DFT results

ωB97M-V//r2SCAN+rVV10 run on periodic bulk crystal of MgCl₂ [R-3m], etch reaction MgCl2(s) + 2 PEt3(g) → MgCl2(PEt3)2(g) (remark: only r2SCAN+rVV10 has a lab check's verdict) finished: overall reaction energy per atom removed = 0.43 eV
ωB97M-V//r2SCAN+rVV10 run on amorphous-phase HfO₂, θ(F) = 6.7 nm⁻², reaction Hf* + 4 F* + HCOOH(g) → Hf vacancy + HfF3(HCOO)(g) + HF(g) at a top Hf atom (originally bonded to 5 F and 1 O), in-plane supercell area: 1.19 nm2 (remark: r2SCAN+rVV10 missed its lab check on which materials etch; one patch of a glass that a learned potential made; the surface is metastable, as it has a lower form) finished: overall reaction energy per atom removed = 4.65 eV
ωB97M-V//r2SCAN+rVV10 run on bare bixbyite Y₂O₃(111) surface, reaction Y* + 3 H(Me2amd)(g) → Y vacancy holding 3 H + Y(Me2amd)3(g) (Me2amd = N,N'-dimethylacetamidinate) at a top Y atom (originally bonded to 5 O), in-plane supercell area: 1.94 nm2 (remark: r2SCAN+rVV10 missed its lab check on which materials etch) finished: overall reaction energy per atom removed = 0.82 eV
HSE06-D3(BJ)//r2SCAN+rVV10 run on bulk LaF3 [P-3c1], etch reaction LaF3(s) + 3 HCOOH(g) → La(HCOO)3(g) + 3 HF(g) (remark: only r2SCAN+rVV10 has a lab check's verdict) finished: overall reaction energy per atom removed = 4.13 eV
ωB97M-V//r2SCAN+rVV10 run on CoCl₂(101̄4) surface, reaction Co* + 2 Cl* + 2 CO(g) → Co vacancy + CoCl2(CO)2(g) at a top Co atom (originally bonded to 5 Cl), in-plane supercell area: 1.49 nm2 (remark: not checked against measurements; another spin state is close in energy) finished: overall reaction energy per atom removed = 2.30 eV
rev-vdW-DF2//r2SCAN+rVV10 run on solid Cu [Fm-3m], etch reaction Cu(s) + 2 HCl(g) + N2H4(g) → CuCl2(N2H4)(g) + H2(g) (remark: only r2SCAN+rVV10 has a lab check's verdict) finished: overall reaction energy per atom removed = 0.09 eV
ωB97M-V//r2SCAN+rVV10 run on bulk NiCl2 [R-3m], etch reaction NiCl2(s) + NH3(g) → NiCl2(NH3)(g) (remark: only r2SCAN+rVV10 has a lab check's verdict) finished: overall reaction energy per atom removed = 1.33 eV
r2SCAN+rVV10 run on LiF(100), reaction Li* + F* + H(Me2amd)(g) → Li vacancy + Li(Me2amd)(g) + HF(g) (Me2amd = N,N'-dimethylacetamidinate) at a top Li atom (originally bonded to 5 F), 1.18 nm² cell (remark: this method missed its lab check on which materials etch) finished: overall reaction energy per atom removed = 4.60 eV
r2SCAN+rVV10 run on fluorinated α-Al2O3(0001), with 15.3 F per nm², reaction Al* + 3 F* + 2 HBr(g) → Al vacancy + AlFBr2(g) + 2 HF(g) at a top Al atom (originally bonded to 3 O and 3 F), 1.37 nm² cell (remark: this method missed its lab check on which materials etch) finished: overall reaction energy per atom removed = 5.30 eV
HSE06-D3(BJ)//r2SCAN+rVV10 run on SnF₄(001) surface, reaction Sn* + 4 F* + 2 PMe3(g) → Sn vacancy + SnF4(PMe3)2(g) at a top Sn atom (originally bonded to 6 F), in-plane supercell area: 1.65 nm2 (remark: not checked against measurements) finished: overall reaction energy per atom removed = 1.45 eV
rev-vdW-DF2//r2SCAN+rVV10 run on glassy AlF₃, reaction Al* + 3 F* + 3 H(Me2amd)(g) → Al vacancy + Al(Me2amd)3(g) + 3 HF(g) (Me2amd = N,N'-dimethylacetamidinate) at a top Al atom (originally bonded to 5 F), in-plane supercell area: 1.39 nm2 (remark: r2SCAN+rVV10 missed its lab check on which materials etch; one site of one small amorphous model) finished: overall reaction energy per atom removed = 4.61 eV
ωB97M-V//r2SCAN+rVV10 run on GaF3(01-12) at its fivefold site, reaction Ga* + 3 F* + 3 CH4(g) → Ga vacancy + Ga(CH3)3(g) + 3 HF(g) at a top Ga atom (originally bonded to 5 F), 2.01 nm² cell (remark: r2SCAN+rVV10 missed its lab check on which materials etch) finished: overall reaction energy per atom removed = 7.36 eV
HSE06-D3(BJ)//r2SCAN+rVV10 run on β-ZrF4(100), reaction Zr* + 4 F* + TMEDA(g) → Zr vacancy + ZrF4(TMEDA)(g) (TMEDA = tetramethylethylenediamine) at a top Zr atom (originally bonded to 6 F), 1.54 nm² cell (remark: not checked against measurements) finished: overall reaction energy per atom removed = 1.27 eV
r2SCAN+rVV10 run on fluorinated anatase TiO2(101), with 10.3 F per nm², reaction Ti* + 4 F* + 2 Sn(acac)2(g) → Ti vacancy + TiF2(acac)2(g) + 2 SnF(acac)(g) at a top Ti atom (originally bonded to 4 O and 2 F), 1.16 nm² cell (remark: this method missed its lab check on which materials etch) finished: overall reaction energy per atom removed = 3.05 eV
HSE06-D3(BJ)//r2SCAN+rVV10 run on glassy HfF₄, reaction Hf* + 4 F* + 2 PMe3(g) → Hf vacancy + HfF4(PMe3)2(g) at a top Hf atom (originally bonded to 6 F), in-plane supercell area: 1.39 nm2 (remark: not checked against measurements; one site of one small amorphous model) finished: overall reaction energy per atom removed = 0.99 eV
rev-vdW-DF2//r2SCAN+rVV10 run on ZnF2(110), reaction Zn* + 2 F* + 2 Ga(NMe2)3(g) → Zn vacancy + Zn(NMe2)2(g) + 2 GaF(NMe2)2(g) at a top Zn atom (originally bonded to 5 F), 1.65 nm² cell (remark: r2SCAN+rVV10 missed its lab check on which materials etch) finished: overall reaction energy per atom removed = 2.85 eV